First-principles data

compound, symmetry, case, theory, remark, result
trigonal Pb2ZnSe2Te, "P-3m1, #164", with the lattice vectors of Pb2CdSe2Te, r²SCAN, -, ⟨dNN⟩ 3.010 angstrom; mean Zn-site bond distance (CN = 6) 2.854 angstrom
tetragonal SrMgAg intermetallic, "P4/nmm, #129", -, vdW-DF3-opt2, -, formation energy per atom -0.27 eV/atom
orthorhombic ScPO4, "Cmmm, #65", -, r²SCAN, -, CBM effective mass 0.55 m_e
cubic NiCu intermetallic, "Pm-3m, #221", -, r²SCAN, -, density of electronic states g(E) within roughly 0.2 eV on either side of the Fermi level 1.361 states/eV per atom; average electron speed at the Fermi level 2.095 10⁵ m/s; electron spin polarization in an energy window around EF -71.71 %; maximum local spin moment 0.245 μ_B
Mg4LaY, F-43m, -3% biaxial strain in the (110) plane, HSE, -, lowest zone-centre optic mode frequency (negative when imaginary) 60.03 1/cm
orthorhombic scandium tin telluride Sc3SnTe2, "Immm, #71", -, PET-OMAD-S (machine-learned potential), -, "G_VRH 39.75 GPa; VRH-averaged elastic modulus E 99.67 GPa; isotropic Poisson ratio (VRH) 0.254; longitudinal acoustic velocity (polycrystalline average) 4.583 km s⁻¹; speed of sound (shear waves, polycrystal) 2.632 km s⁻¹; Debye temperature (elastic) 299.5 K"
rhombohedral CdAl4As4S, "R3m, #160", biaxially strained by -0.5% in the (10-10) plane, HSE, -, "calculated direct gap Eg,dir 2.445 eV"
tetragonal rubidium cadmium fluoride Rb2CdF4, "I4/mmm, #139", biaxially strained by +1.6% in the (001) plane, r²SCAN, -, relative change in the (001) interplanar spacing -1.051 %
tetragonal Ca2CdIn intermetallic, "P4/mmm, #123", -, GGA-PBEsol, -, atomic volume 27.0 Å³/atom
delta′-NbN, P63/mmc, "+1.5% uniaxial strain along [1-100], other dimensions held", r²SCAN, without LO-TO splitting, highest-frequency Γ mode without LO–TO splitting 651 1/cm
NbRuAl2, P4/mmm, -, GGA-PBEsol, without LO-TO splitting, highest-frequency Γ mode without LO–TO splitting 365 1/cm
monoclinic ordered In0.5Al0.5, "C2/m, #12", -, GGA-PBEsol, -, volumetric mass density 5.555 g cm⁻³; ⟨dNN⟩ 3.064 angstrom; a-axis lattice constant 5.225 angstrom; b-axis lattice constant 3.203 angstrom; length of lattice vector c 5.270 angstrom; lattice angle β of the conventional cell 106.0 deg
orthorhombic TaNbAsSb, "Pmm2, #25", -, PBEsol+DMFT, -, largest local d moment surviving at long times in the paramagnet 0.000 μ_B; largest unscreened (instantaneous) d-shell local moment 1.765 μ_B
VNiSi, C2/m, -, SevenNet-0 (machine-learned potential), doubtful: it relaxed to a cell whose proportions differ from the given one's by over 8%, lowest zone-centre optic mode frequency (negative when imaginary) 97.19 1/cm
tetragonal magnesium cadmium zinc sulfide Mg2CdZn2S5, "I-4m2, #119", -, TASK, -, directionally averaged hole effective mass (harmonic mean) 0.716 m_e
orthorhombic B3AlP3As, "Amm2, #38", under 1.5 GPa, HSE, -, lowest zone-centre optic mode frequency (negative when imaginary) 73.02 1/cm